Simulation summary

Formula  System  Theory  Remark  ¹⁷O quadrupolar coupling constant C_Q [MHz]
InGaZnO4 (amorphous, low density, 4.75 g/cm³)  O atom (bonded to 4 In at 2.05 to 2.52 Å), undefected host, quenched structure no. 1  LAK on r²SCAN geometries  such values missed their lab check; a learned potential made the glass; the sign means little, as η is near 1  -1.85